formula & symmetry & case & functional & remark & result \\
\hline
Nb2W3Al & R-3m & - & DFT (r2SCAN) & doubtful & orientationally averaged unscreened plasma frequency 4.369 eV; bare c-axis plasma frequency ωp,c 4.279 eV \\
Cu2ScAlSe4 & I-42m & - & DFT (r2SCAN) & - & effective mass of electrons 0.99 mₑ \\
Nb4Mo & I4/m & (001) plane strained biaxially by -1% & PET-OMAD-S (machine-learned potential) & - & atomic volume 16.9 Å³/atom \\
K2Pd2PtTe4 & C2/m & - & DFT-PBEsol & doubtful: the gap is so narrow that the bands may be inverted & effective mass of electrons 0.39 mₑ \\
ScSb & P63/mmc & at 2 GPa & DFT (r2SCAN) & - & basal-plane ρλ 46.77 10⁻¹⁶ Ω m²; ρλ along the c-axis 69.61 10⁻¹⁶ Ω m² \\
MgInBi & F-43m & - & DFT (LDA) & - & polycrystalline P-wave velocity 2.976 km s⁻¹; polycrystalline shear wave velocity 1.412 km s⁻¹; ΘD (elastic) 156.5 K \\
Zn3AsBrCl2 & Pm & - & DFT-PBEsol & - & enthalpy of formation -0.74 eV atom⁻¹ \\
CaCu4As2 & R-3m & - & MACE-MPA-0 (machine-learned potential) & without LO-TO splitting & highest phonon wavenumber at q = 0 (without LO–TO splitting) 202 cm^-1 \\
Sr2Zn3NiSi4N2 & C222 & - & hybrid DFT (HSE06) & - & atomic volume 16.4 Å³/atom \\
Bi2SSeTe & P2_1/m & - & SCAN & - & calculated band gap 0.46 eV \\
zinc-blende HgSe & F-43m & -1% biaxial strain in the (110) plane & PBEsol+D3 & - & E(ε) − E(0) 1.323 meV/atom; average in-plane stress (tensile positive) -0.680 GPa \\
La2ScSn2 & Immm & - & DFT (r2SCAN) & - & intrinsic resistivity at 300 K 60.4 μΩ-cm \\
BaSr2BPO3 & P6_3mc & - & DFT-PBEsol & - & atomic volume 19.5 Å³/atom \\
CaO2 & Cmcm & -1.5% biaxial strain in the (001) plane & DFT (r2SCAN) & - & atomic volume 13.7 Å³/atom \\
BaVF6 & R-3m & - & AM05 & - & net magnetization 0.12 μB per atom \\
Sn2PtS4Se2 & C2/m & - & DFT-PBEsol & - & calculated band gap 0.50 eV \\